Computed values

rev-vdW-DF2 + harmonic transition-state theory predicts that S diffusion into the Si-terminated ZrSi2(021) surface (axes c < a < b, 1.6 S atoms/nm², from its most stable site on the surface to that up to 2.58 Å deep) (remark: not checked against measurements) has a log₁₀[k(200 °C)/s⁻¹] of -37.7, a log₁₀[k(300 °C)/s⁻¹] of -28.9 and a log₁₀[k(400 °C)/s⁻¹] of -22.7. rev-vdW-DF2 + harmonic transition-state theory predicts that outward N transport at the C49-TiSi2(021) surface terminated by Si (axes a < c < b, the most weakly bound atom of an adsorbed layer of 4.9 N atoms/nm² (4 per cell), with the others left on the surface, from its most stable site 2.37 to 4.73 Å deep to that up to 2.37 Å deep) (remark: not checked against measurements; the real surface would probably be partly covered by its own adatoms; a lower minimum on the inner side makes the barrier from there higher) has a log₁₀[k(200 °C)/s⁻¹] of -2.2, a log₁₀[k(300 °C)/s⁻¹] of 0.5 and a log₁₀[k(400 °C)/s⁻¹] of 2.4. RPBE + harmonic transition-state theory on rescaled rev-vdW-DF2 geometries and vibrations gives C diffusion from a deeper to a shallower site at Si/Ti-terminated TiSi(210) (axes b < c < a, 1.0 C atoms/nm², from its most stable site up to 2.15 Å deep to that on the surface) (remark: not checked against measurements; a host atom moved far off its site) a log₁₀[k(200 °C)/s⁻¹] of 4.9, a log₁₀[k(300 °C)/s⁻¹] of 6.2 and a log₁₀[k(400 °C)/s⁻¹] of 7.2. transition-state theory on r2SCAN+rVV10 gives the reaction Si-Si + H2 → Si-H + H-Si of one molecule with one Si-Si bond in x = 1.75 composition of a-SiOₓ modeled by Si40O70 (at one 2.37 Å bond picked for a low transition state and for a low product, with the attacked Si bonded to 3 O and 1 Si, and the leaving Si to 3 O and 1 Si at angles of 107°, 110° and 112° to the bond) (remark: not checked against measurements; the glass is a bond-switching model; other bonds change too; may be several orders of magnitude too high; no tunnelling or back reaction) a log₁₀ k (k in s⁻¹, from the reactant complex, 25 °C) of -31.1 and a common logarithm of the rate per bond in s⁻¹ at sorption equilibrium with 1 bar of gas at 25 °C of -33.7. r2SCAN+rVV10 + harmonic transition-state theory on rescaled rev-vdW-DF2 geometries and vibrations predicts that inward diffusion of F at the Si/Ti-terminated Ti5Si3(0001) surface (the most weakly bound atom of an adsorbed layer of 4.2 F atoms/nm² (2 per cell), with the others left on the surface, from its most stable site up to 2.15 Å deep to that 2.15 to 4.3 Å deep) (remark: not checked against measurements; the slab may have a lower magnetic state; run without spin, though it may be magnetic) has a log₁₀[k(200 °C)/s⁻¹] of -6.6, a log₁₀[k(300 °C)/s⁻¹] of -3.2 and a log₁₀[k(400 °C)/s⁻¹] of -0.9. rev-vdW-DF2 + harmonic transition-state theory gives outward diffusion of N at the Si-terminated tetragonal WSi2(112) surface (the most weakly bound atom of an adsorbed layer of 4.8 N atoms/nm² (4 per cell), with the others left on the surface, from its most stable site up to 2.15 Å deep to that on the surface) (remark: not checked against measurements; the saddle leads to a state with a displaced host atom) a log₁₀[k(200 °C)/s⁻¹] of 11.0, a log₁₀[k(300 °C)/s⁻¹] of 11.3 and a log₁₀[k(400 °C)/s⁻¹] of 11.5. transition-state theory on r2SCAN+rVV10 predicts that the reaction Si-H + HBr → Si-Br + H2 of one molecule with one Si-H bond in amorphous hydrogenated silicon carbonitride (a-SiCN:H) containing 21 at.% hydrogen (Si46N32C26H28 model) (at one 1.49 Å bond picked as typical, with the attacked Si bonded to 1 H, 1 N and 2 C, and the leaving H to 1 Si) (remark: not checked against measurements; the glass is a bond-switching model; this glass's gap and easiest reactions may be those of defects; no tunnelling or back reaction) has a log₁₀ k (k in s⁻¹, from the reactant complex, 400 °C) of 10.5, a common logarithm of the rate per bond in s⁻¹ at sorption equilibrium with 1 bar of gas at 400 °C of -7.8, a log₁₀ k (k in s⁻¹, from the reactant complex, 900 °C) of 11.5 and a common logarithm of the rate per bond in s⁻¹ at sorption equilibrium with 1 bar of gas at 900 °C of -2.1. RPBE + harmonic transition-state theory on rescaled rev-vdW-DF2 geometries and vibrations predicts that inward transport of oxygen atoms at the (10-11)-oriented ruthenium surface (the most weakly bound atom of an adsorbed layer of 10.6 O atoms/nm² (7 per cell), with the others left on the surface, from its most stable site on the surface to that up to 2.15 Å deep) (remark: not checked against measurements) has a log₁₀[k(200 °C)/s⁻¹] of -14.4, a log₁₀[k(300 °C)/s⁻¹] of -9.7 and a log₁₀[k(400 °C)/s⁻¹] of -6.4. RPBE + harmonic transition-state theory on rescaled rev-vdW-DF2 geometries and vibrations predicts that H diffusion from a deeper to a shallower site at Al/Ru-terminated RuAl(110) (the most weakly bound atom of an adsorbed layer of 10.5 H atoms/nm² (8 per cell), with the others left on the surface, from its most stable site 2.15 to 4.3 Å deep to that up to 2.15 Å deep, no tunneling) (remark: not checked against measurements) has a log₁₀[k(200 °C)/s⁻¹] of 11.5, a log₁₀[k(300 °C)/s⁻¹] of 11.8 and a log₁₀[k(400 °C)/s⁻¹] of 12.0. transition-state theory on r2SCAN+rVV10 gives the reaction Si-O + NH3 → Si-NH2 + H-O of one molecule with one Si-O bond in amorphous ZrSiO4 (at one 1.64 Å bond picked as typical, with the attacked Si bonded to 4 O, and the leaving O to 1 Si and 2 Zr at angles of 113° and 132° to the bond) (remark: not checked against measurements; a learned potential made the glass; other bonds change too; may be several orders of magnitude too high; the search is unsure in glasses with a metal; includes the molecule's move from another atom, where it may react more easily; rough, as the saddle's unstable mode wasn't resolved; no tunnelling or back reaction) a log₁₀ k (k in s⁻¹, from the reactant complex, 25 °C) of -41.2. BEEF-vdW + harmonic transition-state theory on rescaled rev-vdW-DF2 geometries and vibrations predicts that outward hopping of S at the Si termination of IrSi(011) (axes b < a < c, 1.3 S atoms/nm², from its most stable site 2.15 to 4.3 Å deep to that up to 2.15 Å deep) (remark: not checked against measurements; a whole plane shifted sideways, so it may depend on the slab's size) has a log₁₀[k(200 °C)/s⁻¹] of -1.2, a log₁₀[k(300 °C)/s⁻¹] of 1.3 and a log₁₀[k(400 °C)/s⁻¹] of 3.1. RPBE + harmonic transition-state theory on rescaled rev-vdW-DF2 geometries and vibrations predicts that outward diffusion of H at the Mo(110) surface (the most weakly bound atom of an adsorbed layer of 10.7 H atoms/nm² (6 per cell), with the others left on the surface, from its most stable site up to 2.15 Å deep to that on the surface, no tunneling) (remark: not checked against measurements; rough, as the saddle is mainly a motion of other atoms; the saddle leads to a state with another adatom moved) has a log₁₀[k(200 °C)/s⁻¹] of 13.0, a log₁₀[k(300 °C)/s⁻¹] of 13.1 and a log₁₀[k(400 °C)/s⁻¹] of 13.1. transition-state theory on r2SCAN+rVV10 predicts that the reaction Si-O + CH3OH → Si-OCH3 + H-O of one molecule with one Si-O bond in HfSiO4 (amorphous) (at one 1.6 Å bond picked for a low transition state, with the attacked Si bonded to 4 O, and the leaving O to 1 Si and 1 Hf at an angle of 151° to the bond) (remark: not checked against measurements; a learned potential made the glass; other bonds change too; the search is unsure in glasses with a metal; includes the molecule's move from another atom, where it may react more easily; the attacked bond doesn't fully break; no tunnelling or back reaction) has a log₁₀ k (k in s⁻¹, from the reactant complex, 400 °C) of 3.2 and a log₁₀ k (k in s⁻¹, from the reactant complex, 900 °C) of 7.4. transition-state theory on r2SCAN+rVV10 predicts that the reaction Si-O + H2 → Si-H + H-O of one molecule with one Si-O bond in Zn2SiO4 (amorphous) (at one 1.6 Å bond picked for a low transition state, with the attacked Si bonded to 4 O, and the leaving O to 1 Si and 1 Zn at an angle of 109° to the bond) (remark: not checked against measurements; a learned potential made the glass; the search is unsure in glasses with a metal; reducing the cations instead may be far more favourable; the highest of 2 saddles; includes the molecule's move from another atom, where it may react more easily; rough, as the saddle's unstable mode wasn't resolved; a higher saddle may lie on the way; no tunnelling or back reaction) has a log₁₀ k (k in s⁻¹, from the reactant complex, 400 °C) of 3.6 and a log₁₀ k (k in s⁻¹, from the reactant complex, 900 °C) of 7.3. transition-state theory on r2SCAN+rVV10 gives the reaction Si-H + NH3 → Si-NH2 + H2 of one molecule with one Si-H bond in Si-rich a-SiN:H with 13 at.% H (Si52N56H16 model) (at one 1.48 Å bond picked as typical, with the attacked Si bonded to H at 1.48, N at 1.75, N at 1.76 and Si at 2.25 Å, and the leaving H to 1 Si) (remark: not checked against measurements; the glass is a bond-switching model; may be several orders of magnitude too high; no tunnelling or back reaction) a log₁₀ k (k in s⁻¹, from the reactant complex, 25 °C) of -14.9 and a common logarithm of the rate per bond in s⁻¹ at sorption equilibrium with 1 bar of gas at 25 °C of -17.0. BEEF-vdW + harmonic transition-state theory on rescaled rev-vdW-DF2 geometries and vibrations gives outward diffusion of B at the Nb(110) surface (1.6 B atoms/nm², from its most stable site 2.15 to 4.3 Å deep to that up to 2.15 Å deep) (remark: not checked against measurements) a log₁₀[k(200 °C)/s⁻¹] of 1.1, a log₁₀[k(300 °C)/s⁻¹] of 3.2 and a log₁₀[k(400 °C)/s⁻¹] of 4.7. transition-state theory on r2SCAN+rVV10 predicts that the reaction Si-C + HCl → Si-Cl + H-C of one molecule with one Si-C bond in amorphous hydrogenated silicon carbide (a-SiC:H) containing 42 at.% hydrogen (Si40C44H60 model) (at one 1.88 Å bond picked as typical, with the attacked Si bonded to 4 C, and the leaving C to 2 H and 2 Si at angles of 107°, 108° and 111° to the bond) (remark: not checked against measurements; the glass is a bond-switching model; may be several orders of magnitude too high; no tunnelling or back reaction) has a log₁₀ k (k in s⁻¹, from the reactant complex, 25 °C) of -29.2 and a common logarithm of the rate per bond in s⁻¹ at sorption equilibrium with 1 bar of gas at 25 °C of -31.3. transition-state theory on r2SCAN+rVV10 gives the reaction In-O + H2 → In-H + H-O of one molecule with one In-O bond in In2O3 (amorphous) (at one 2.23 Å bond picked as typical, with the attacked In bonded to 6 O, and the leaving O to 4 In at angles of 101°, 103° and 114° to the bond) (remark: not checked against measurements; a learned potential made the glass; other bonds change too; may be several orders of magnitude too high; the search is unsure in glasses with a metal; reducing the cations instead may be far more favourable; rough, as the saddle's unstable mode wasn't resolved; no tunnelling or back reaction) a log₁₀ k (k in s⁻¹, from the reactant complex, 25 °C) of 2.8 and a common logarithm of the rate per bond in s⁻¹ at sorption equilibrium with 1 bar of gas at 25 °C of -25.7. transition-state theory on r2SCAN+rVV10 predicts that the reaction Ge-Ge + HCl → Ge-Cl + H-Ge of one molecule with one Ge-Ge bond in GeSe (amorphous) (at one 2.47 Å bond picked as typical, with the attacked Ge bonded to 2 Se and 2 Ge, and the leaving Ge to 2 Se and 2 Ge at angles of 91°, 102° and 151° to the bond) (remark: not checked against measurements; a learned potential made the glass; may be several orders of magnitude too high; the highest of 2 saddles; a higher saddle may lie on the way; no tunnelling or back reaction) has a log₁₀ k (k in s⁻¹, from the reactant complex, 25 °C) of -20.3 and a common logarithm of the rate per bond in s⁻¹ at sorption equilibrium with 1 bar of gas at 25 °C of -21.3. transition-state theory on r2SCAN+rVV10 gives the reaction Si-O + HCl → Si-Cl + H-O of one molecule with one Si-O bond in borosilicate glass with four B to 15 Si (modelled as Si30B8O72) (at one 1.62 Å bond picked as typical, with the attacked Si bonded to 4 O, and the leaving O to 2 Si at an angle of 151° to the bond) (remark: not checked against measurements; the glass is a bond-switching model; may be several orders of magnitude too high; rough, as the saddle's unstable mode wasn't resolved; no tunnelling or back reaction) a log₁₀ k (k in s⁻¹, from the reactant complex, 25 °C) of -22.7 and a common logarithm of the rate per bond in s⁻¹ at sorption equilibrium with 1 bar of gas at 25 °C of -22.9. r2SCAN+rVV10 + harmonic transition-state theory on rescaled rev-vdW-DF2 geometries and vibrations predicts that inward diffusion of N at the Si-terminated TaSi2(10-12) surface (the most weakly bound atom of an adsorbed layer of 4.9 N atoms/nm² (5 per cell), with the others left on the surface, from its most stable site on the surface to that up to 2.15 Å deep) (remark: not checked against measurements) has a log₁₀[k(200 °C)/s⁻¹] of 1.8, a log₁₀[k(300 °C)/s⁻¹] of 3.8 and a log₁₀[k(400 °C)/s⁻¹] of 5.2. transition-state theory on CCSD(T)//PBE0-D3(BJ) with Lindemann falloff predicts that the gas-phase reaction CH2CCHNH2 → CHCCHNH + H2 (remark: the same calculation in ωB97M-V missed its lab check on main-group rates) has a log10 k(T, p) in s⁻¹ for T = 300 °C, p = 100 Pa, bath gas N2 of -14.2. r2SCAN+rVV10 + harmonic transition-state theory on rescaled rev-vdW-DF2 geometries and vibrations gives inward transport of sulfur atoms at the (100)-oriented tungsten surface (1.2 S atoms/nm², from its most stable site on the surface to that 2.15 to 4.3 Å deep) (remark: not checked against measurements; the saddle leads to a state with a displaced host atom) a log₁₀[k(200 °C)/s⁻¹] of -61.4, a log₁₀[k(300 °C)/s⁻¹] of -48.6 and a log₁₀[k(400 °C)/s⁻¹] of -39.5. BEEF-vdW + harmonic transition-state theory on rescaled rev-vdW-DF2 geometries and vibrations predicts that outward diffusion of S at the Si-terminated hexagonal MoSi2(10-11) surface (1.4 S atoms/nm², from its most stable site up to 2.15 Å deep to that on the surface) (remark: not checked against measurements; a host atom moved far off its site; metastable, as a structure with a displaced host atom lies over 1 eV lower; a lower minimum on the inner side makes the barrier from there higher; the saddle leads to a state with a displaced host atom) has a log₁₀[k(200 °C)/s⁻¹] of 12.3, a log₁₀[k(300 °C)/s⁻¹] of 12.4 and a log₁₀[k(400 °C)/s⁻¹] of 12.5. RPBE + harmonic transition-state theory on rescaled rev-vdW-DF2 geometries and vibrations predicts that Si diffusion toward the bulk at the (100) face of Ni in its ferromagnetic state (1.8 Si atoms/nm², from its most stable site on the surface to that 2.15 to 4.3 Å deep) (remark: not checked against measurements; the saddle leads to a state with a displaced host atom) has a log₁₀[k(200 °C)/s⁻¹] of -18.9, a log₁₀[k(300 °C)/s⁻¹] of -13.4 and a log₁₀[k(400 °C)/s⁻¹] of -9.6. BEEF-vdW + harmonic transition-state theory on rescaled rev-vdW-DF2 geometries and vibrations gives outward hopping of C at the Al termination of Al3Ta(110) (1.4 C atoms/nm², from its most stable site up to 2.15 Å deep to that on the surface) (remark: not checked against measurements) a log₁₀[k(200 °C)/s⁻¹] of -5.5, a log₁₀[k(300 °C)/s⁻¹] of -2.2 and a log₁₀[k(400 °C)/s⁻¹] of 0.1. transition-state theory on r2SCAN+rVV10 predicts that the reaction P=O + HCl → P(Cl)-OH of one molecule with one P=O bond in BPSG with an atomic ratio B:P:Si = 3:2:14 (modeled as Si28B6P4O75) (at one 1.45 Å bond picked for a low transition state, with the attacked P bonded to 4 O, and the double bond's O to 1 P) (remark: not checked against measurements; the glass is a bond-switching model; may be several orders of magnitude too high; the highest of 2 saddles; no tunnelling or back reaction) has a log₁₀ k (k in s⁻¹, from the reactant complex, 25 °C) of -6.2 and a common logarithm of the rate per bond in s⁻¹ at sorption equilibrium with 1 bar of gas at 25 °C of -6.2. transition-state theory on r2SCAN+rVV10 predicts that the reaction Al-O + HBr → Al-Br + H-O of one molecule with one Al-O bond in Al3O3N (amorphous) (at one 1.76 Å bond picked as typical, with the attacked Al bonded to 2 O and 2 N, and the leaving O to 3 Al at angles of 93° and 137° to the bond) (remark: not checked against measurements; a learned potential made the glass; other bonds change too; the search is unsure in glasses with a metal; the attacked bond doesn't fully break; no tunnelling or back reaction) has a log₁₀ k (k in s⁻¹, from the reactant complex, 400 °C) of 12.1, a common logarithm of the rate per bond in s⁻¹ at sorption equilibrium with 1 bar of gas at 400 °C of -30.8, a log₁₀ k (k in s⁻¹, from the reactant complex, 900 °C) of 12.6 and a common logarithm of the rate per bond in s⁻¹ at sorption equilibrium with 1 bar of gas at 900 °C of -15.5. RPBE + harmonic transition-state theory on rescaled rev-vdW-DF2 geometries and vibrations gives F diffusion into the Si-terminated NiSi2(111) surface (the most weakly bound atom of an adsorbed layer of 5.9 F atoms/nm² (3 per cell), with the others left on the surface, from its most stable site up to 2.58 Å deep to that 2.58 to 5.16 Å deep) (remark: not checked against measurements; a whole plane shifted sideways, so it may depend on the slab's size) a log₁₀[k(200 °C)/s⁻¹] of 2.7, a log₁₀[k(300 °C)/s⁻¹] of 4.4 and a log₁₀[k(400 °C)/s⁻¹] of 5.6. r2SCAN+rVV10 + harmonic transition-state theory on rescaled rev-vdW-DF2 geometries and vibrations gives outward diffusion of F at the Co/Si-terminated CoSi2(110) surface (the most weakly bound atom of an adsorbed layer of 4.9 F atoms/nm² (4 per cell), with the others left on the surface, from its most stable site 2.15 to 4.3 Å deep to that up to 2.15 Å deep) (remark: not checked against measurements; metastable, as a structure with another adatom moved lies lower) a log₁₀[k(200 °C)/s⁻¹] of 3.1, a log₁₀[k(300 °C)/s⁻¹] of 4.8 and a log₁₀[k(400 °C)/s⁻¹] of 6.0. rev-vdW-DF2 + harmonic transition-state theory predicts that hydrogen outdiffusion at the copper (100) surface (the most weakly bound atom of an adsorbed layer of 10.2 H atoms/nm² (6 per cell), with the others left on the surface, from its most stable site up to 2.15 Å deep to that on the surface, no tunneling) (remark: not checked against measurements; a host atom moved far off its site; metastable, as a structure with another adatom moved lies lower; rough, as the saddle is mainly a motion of other atoms; the saddle leads to a state with another adatom moved; almost no barrier, so only a formal rate) has a log₁₀[k(200 °C)/s⁻¹] of 13.0, a log₁₀[k(300 °C)/s⁻¹] of 13.1 and a log₁₀[k(400 °C)/s⁻¹] of 13.1. transition-state theory on r2SCAN+rVV10 gives the reaction Al-N + H2S → Al-SH + H-N of one molecule with one Al-N bond in AlN (amorphous) (at one 1.81 Å bond picked for a low transition state and for a low product, with the attacked Al bonded to 4 N, and the leaving N to 4 Al at angles of 86°, 109° and 126° to the bond) (remark: not checked against measurements; a learned potential made the glass; other bonds change too; may be several orders of magnitude too high; the search is unsure in glasses with a metal; the attacked bond doesn't fully break; no tunnelling or back reaction) a log₁₀ k (k in s⁻¹, from the reactant complex, 25 °C) of 4.1 and a common logarithm of the rate per bond in s⁻¹ at sorption equilibrium with 1 bar of gas at 25 °C of -28.4.